Calculated properties

OFR2 predicts that Ag3CuAl2 (Amm2) has a D(E) averaged from about 0.2 eV below to about 0.2 eV above EF of 0.258 states/eV per atom.
PET-MAD-S 1.6+D3(BJ) (machine-learned potential) predicts that SnAuYS3 (Cmcm) has a V/N of 23.8 Å³ per atom.
HSE06 hybrid DFT gives Ni3Pd3Ge2Si2 (Cm) a computed bandgap of 0.00 eV.
rev-vdW-DF2 gives CaLiBi (P63/mmc) a Hill-averaged shear modulus GH of 26.30 GPa, a Hill-averaged Young's modulus of 62.22 GPa, a C11 of 79.42 GPa, a C12 of 16.19 GPa, a C13 of 18.82 GPa and a C33 of 40.69 GPa.
PET-OMat-S (machine-learned potential) gives Ru3W (Imm2) a Hill-averaged shear modulus GH of 125.2 GPa, a Hill-averaged Young's modulus of 325.9 GPa, a ν_VRH of 0.302, a longitudinal sound velocity vl (polycrystalline) of 5.599 km/s, a transverse sound velocity vt of the polycrystalline aggregate of 2.983 km/s and a θD from elastic constants of 408.1 K.
r2SCAN+rVV10 gives NbTi2Se3Te3 (P3m1) (at the lattice parameters of Hf2NbSe3Te3) a mean nearest-neighbor separation of 2.694 angstrom and a mean distance d_avg of the 6 nearest atoms from the Ti site of 2.689 angstrom.
HSE06 hybrid DFT predicts that AlFe2S2 (I4/mmm) (at the lattice parameters of Fe2TlS2) has a computed bandgap of 0.00 eV.
DFT (PBEsol) predicts that BaSiP2O8 (C2/m) has a V/N of 12.4 Å³ per atom.
GW (G0W0@HSE06) gives Ga2Ca2O5 (Ima2) ((001) biaxial strain, ε = -1%) a computed bandgap of 5.02 eV.
HSE06 hybrid DFT predicts that TaRb2FrTe4 (I-42m) (I222 configuration) has a V/N of 47.0 Å³ per atom.
vdW-DF3-opt1 predicts that Li4MgP2 (Cmmm) has a D(E) averaged from about 0.2 eV below to about 0.2 eV above EF of 0.237 states/eV per atom.
MACE-MPA-0 (machine-learned potential) gives Al2AgLiSe4 (I-4) a C44 of 24.90 GPa, a ν_VRH of 0.320, a longitudinal sound velocity vl (polycrystalline) of 3.958 km/s, a transverse sound velocity vt of the polycrystalline aggregate of 2.039 km/s and a θD from elastic constants of 233.7 K.
SevenNet-0 (machine-learned potential) gives Cu4AgRh3 (Cm) a V/N of 13.7 Å³ per atom.
rev-vdW-DF2 predicts that MoW2NbS8 (Pmm2) has a D(E) averaged from about 0.4 eV below to about 0.4 eV above EF of 0.297 states/eV per atom.
PET-OMat-S (machine-learned potential) predicts that Pb2SrTe3 (P-3m1) (remark: without LO-TO splitting) has a highest Γ-point phonon frequency of 132 cm^-1.
DFT-LDA predicts that Ca2RuBiO6 (C2/m) has a D(E) averaged from about 0.2 eV below to about 0.2 eV above EF of 0.433 states/eV per atom, a spin polarization P close to the Fermi level of -31.98 % and a highest spin magnetic moment among all atomic sites of 1.331 μB.